DFT results

Compound  Symmetry  Case  Theory  Remark  Result
monoclinic (P21/c) HfO2 with P on 12.5% of the cation sites and compensating vacancies on 3.12% of the cation sites  -  stress-free, one quasi-random Hf27P4O64 cell  r2SCAN+rVV10  not checked against measurements  calculated electronic band gap (counting any defect levels) 4.39 eV
gaseous BH3(NMe3)  -  -  PBE0-D3(BJ)  -  dipole moment of the molecule, μ 4.90 D; energy of the highest-lying occupied molecular orbital -7.68 eV; calculated HOMO/LUMO gap, ΔEH-L 7.30 eV; E_ZPE 406.9 kJ/mol; standard absolute molar entropy, 298 K 315 J/(mol K); harmonic IR peak position of the most intense band 2480 cm⁻¹
otherwise H-covered Si(001)-2×1, calculated in a cell of four dimers  -  reaction Cl* + H* → HCl(g) (recombinative desorption) at neighbouring atoms of two dimers in one row (Si-Cl and Si-H), A = 1.18 nm² per surface cell  transition-state theory on r2SCAN+rVV10  this method missed its lab check on barriers; a lower path may exist; the saddle may be that of another motion  log₁₀ of the first-order rate constant for barrier crossing at 400 °C, in s⁻¹ -8.8; log₁₀ of the first-order rate constant for barrier crossing at 600 °C, in s⁻¹ -3.4; log₁₀ of the first-order rate constant for barrier crossing at 800 °C, in s⁻¹ 0.0; log₁₀ of the first-order rate constant for barrier crossing at 1000 °C, in s⁻¹ 2.3
amorphous multicomponent oxide with In, Ga and Zn cations in a mole ratio of 3:1:2  -  O atom (neighbours Zn at 1.91 Å (which has 4 O), Zn at 1.96 Å (4 O), In at 2.21 Å (6 O), In at 2.37 Å (6 O)), pristine, quenched model 2, 1 eV broadening, energies calibrated against the measured ZnO peak  LAK with a full core hole on r2SCAN geometries  such values missed their lab check; a learned potential made the glass  oxygen K-edge photoabsorption onset (defined by σ reaching 0.25 Mb) 531.87 eV; intensity-weighted mean energy of the O K-edge absorption (528–548 eV) 538.22 eV; E_peak (O K-edge XAS, peak 1 of 3) 533.7 eV; O K-edge NEXAFS peak energy (2nd peak out of 3) 537.1 eV; O K-edge XANES peak position (peak 3 of 3) 544.9 eV
a single Ni adatom at an A step (with a square microfacet) of Co(0001)  -  -  transition-state theory on r2SCAN+rVV10 with RPBE's prefactor  this method missed its lab check on barriers  terrace hopping rate per path at 25 °C 8.8e+10 s⁻¹
fluorinated α-Al2O3(0001), with 15.3 F per nm²  -  ligand transfer F* + SiCl2(CH3)2 → Cl* + SiFCl(CH3)2, which hands Cl to a top Al atom (originally bonded to 3 O and 3 F), 1.37 nm² cell  ωB97M-V//r2SCAN+rVV10  not checked against measurements; a surface atom is also pulled from its site  reaction energy from the separated reactants to the adsorbed products, before desorption 1.34 eV
monoclinic HfO2  P2_1/c  complex formed by C at the O position and Si at the Hf position, ground-state structure at each charge state q  r2SCAN  not checked against measurements  relaxation volume (charge state +3, electron reservoir at the VBM) 0.0 Å3; Ω_rel for q = +3 with EF at the conduction-band minimum 2.6 Å3
amorphous multicomponent oxide with In, Ga and Zn cations in a mole ratio of 1:2:1  -  Zn atom (with a share of the trapped electrons; neighbours O at 2.00, 2.02 and 2.14 Å; nearest metal Ga at 2.45 Å; 2.73 Å from the defect) at interstitial H (charge -1; as a hydroxyl; nearest metals Ga at 2.5 Å, Ga at 2.6 Å, Ga at 2.6 Å, Ga at 2.6 Å and In at 2.6 Å)  LAK on r2SCAN geometries  such values missed their lab check; a learned potential made the glass; metals trap two of the electrons, and in HSE06 such forms are almost never as stable as charge +1  C_Q(⁶⁷Zn) -26.7 MHz; quadrupole asymmetry parameter η 0.81
wurtzite AlN  P63mc  N on Al's site, charge +1, spin 1/2, about Cs symmetry, nucleus: N with 1 N at 1.45 Å and 3 Al at 1.98 to 2.09 Å, 1.45 Å from the atom with the most spin, mean of 2 alike  PBEsol on HSE06 geometries  -  ¹⁴N isotropic hyperfine coupling constant 0.98 MHz; b(¹⁴N) in A∥ = a + 2b 4.15 MHz; ¹⁴N nuclear quadrupole coupling constant 5.52 MHz; Voronoi spin population of the atom 0.075 electrons
polar orthorhombic (Pca21) Hf0.5Zr0.5O2 with Ba on 3.12% of the cation sites and compensating vacancies on 1.56% of the O sites  -  (111) film at +2% biaxial strain, one quasi-random Zr16Hf15BaO63 cell, single domain, axis 1 the long one and 3 along the polarization as counted from fluorite  LDA  not checked against measurements  C11 338 GPa; C22 358 GPa; C33 358 GPa; C23 115 GPa; C13 102 GPa; C12 126 GPa
a-InGaZnO4 (cooling rate 270 K/ps)  -  O atom (of those within 4 Å) whose 1s level changes most at interstitial H (charge -1)  r2SCAN  such values missed their lab check; a learned potential made the glass; some sites aren't minima in HSE06; some sites include a lasting rearrangement of the glass; most sites probably have a lower form  average magnitude of C_Q = e²qQ/h for ¹⁷O across 32 sites 4.16 MHz; ¹⁷O NMR quadrupolar coupling magnitude abs(C_Q), lowest of 32 sites 1.65 MHz; maximum magnitude of the ¹⁷O quadrupolar coupling constant C_Q over 32 sites 6.39 MHz; 1σ scatter of absolute ¹⁷O C_Q values over 32 sites 1.54 MHz; average absolute ¹⁷O quadrupole coupling constant C_Q for the 3 sites where O is bonded to 1 Ga and 3 Zn 2.74 MHz; average absolute ¹⁷O quadrupole coupling constant C_Q for the 6 sites where O is bonded to 2 In and 1 Ga 5.17 MHz
the first transition state in the aqueous cleavage of the Si-O bond of Si(OSiH3)(OH)2-OSiH3 (a cluster model of SiO2) by HF  -  4 further explicit waters, etchant at 1 mol/L, associative path; at this point: Si-F forms  ωB97M-V/SMD//B3LYP-D4  -  Si–O(leaving group) Wiberg bond index 0.72; IAO partial charge of the central Si 1.91 e; IAO charge q(O) of the leaving atom -1.01 e; Wiberg bond order of the Si–F bond being formed 0.19
a shorted capacitor of polar (Pca21) Hf0.5Zr0.5O2 (001) between Mo(110) electrodes  -  8 cation planes thick, ordered alloy, bcc Mo strained to fit the film, abrupt single-domain model, polarization counted from cubic fluorite, with W in place of all the outermost cations and 1 O added for each outermost cation at its top interface, polarized away from the top interface, planes counted from the interface that the polarization points away from  r2SCAN+rVV10  not checked against measurements; the film became distorted at an interface  g(EF) for cation layer 7 0.0068 per eV per cation; g(EF) for cation layer 8 0.15 per eV per cation
β-ZrF4(-111) surface  -  reaction ZrBr* + F* + SiBr4(g) → ZrBr2* + SiFBr3(g) at a top Zr atom (originally bonded to 6 F), surface area of 1.80 nm² per cell  HSE06-D3(BJ)//r2SCAN+rVV10  not checked against measurements; a state may be metastable  reaction energy of the ligand uptake step -0.03 eV
initially clean Ge(100)-p(2×2) with buckled dimers after adsorption of 6.3 H atoms per nm²  -  removal of one surface atom as GeH(g), surface area of 1.28 nm² per cell  HSE06//r2SCAN+rVV10  not checked against measurements; an upper bound  E_removal (easiest site found, any ligands from the surface) 5.61 eV
the reaction SiBr2Cl2* → SiBrCl2* + Br* on Si-terminated NbSi2(10-12)  -  -  optB88-vdW//rev-vdW-DF2  not checked against measurements  surface reaction energy ΔE, each adsorbate in its own cell -1.32 eV
Si2H6 on an otherwise clean Cu(111) surface  -  molecular adsorbate, areal density 1.14 nm⁻²  r2SCAN+rVV10  partly dissociated, with a bond stretched by over 18%; at best metastable, as a reacted form is lower in r2SCAN+rVV10  minimum Si-Cu distance between adsorbate Si and surface Cu 2.30 Å; minimum H-Cu distance between adsorbate H and surface Cu 1.68 Å; maximum change in Si–Si bond length upon adsorption 0.466 Å; largest change in Si–H bond distance upon adsorption 0.139 Å
Al(CH3)3 adsorbed on the Al/Sc-terminated Al3Sc(111) surface  -  -  RPBE//rev-vdW-DF2  the same calculation in rev-vdW-DF2 missed its lab check  surface binding energy of the adsorbate, Eb (negative if bound) -0.20 eV; formation energy with Al(s), CH4(g) and H2(g) as reference states 1.91 eV
1 ML H(fcc)/Ru(0001)  -  surface Ru atom (bonded to H and 9 Ru, and to C of the adsorbate; level with the adsorbate-free surface's top heavy atom) beside reacted 3-hexyne (turned into C6H11 (with H from the slab, on H and Ru)), coverage = 0.99/nm2  r2SCAN on r2SCAN+rVV10 geometries  other products may be lower  net Bader charge of the ruthenium atom in the ground state 0.18 e; Bader charge of Ru with the core hole (hole charge included) -0.15 e
elementary step HCO* + * → CH* + O* on Rh(211)  -  -  r2SCAN+rVV10//rev-vdW-DF2  not checked against measurements; the slab's lower magnetic state isn't used  surface reaction energy ΔE, each adsorbate in its own cell -0.35 eV
CSi  P6_3mc  C-site N impurity at the basal 90° Shockley partial dislocation with Si core, 4H polytype, Burgers vector 1/3⟨1-100⟩, line along ⟨11-20⟩, glide plane (0001), core structure: glide set, with the double-period reconstruction, one defect per 12.3 Å of line  r2SCAN  -  distance between nitrogen and its closest atom in the bulk, charge +1 1.91 Å; Löwdin atomic charge on N in the bulk (q = +1) -0.87 e
5-layer stack of WS2 in AbA BcB CaC BcB AbA stacking  -  sites labeled bottom to top, uppercase for anions and lowercase for cations  r2SCAN+rVV10  not checked against measurements  atom-averaged electrostatic potential of layer 2 minus that of layer 1 (counting from the bottom) -46.3 mV; sheet density of electrons donated by layer 1 to layer 2 above 1.63 ×10¹² cm⁻²; atom-averaged electrostatic potential of layer 3 minus that of layer 2 (counting from the bottom) -54.1 mV; sheet density of electrons donated by layer 2 to layer 3 above 1.70 ×10¹² cm⁻²; atom-averaged electrostatic potential of layer 4 minus that of layer 3 (counting from the bottom) 54.1 mV; sheet density of electrons donated by layer 3 to layer 4 above -1.70 ×10¹² cm⁻²
the transition state of the gas-phase protolysis SiHCl3 + H2O2 → SiCl3OOH + H2  -  singlet path  ωB97X-D3(BJ)  -  d(H–H) of the forming bond 1.11 Å; MBO of the forming H–H bond 0.35
CO on Si-terminated CoSi2(111)  -  -  detailed balance with unit sticking on RPBE//rev-vdW-DF2  the same calculation in rev-vdW-DF2 missed its lab check on binding energies  desorption rate constant at 200 °C, log10(k/s⁻¹) 4.4; desorption rate constant at 300 °C, log10(k/s⁻¹) 6.4; desorption rate constant at 400 °C, log10(k/s⁻¹) 7.7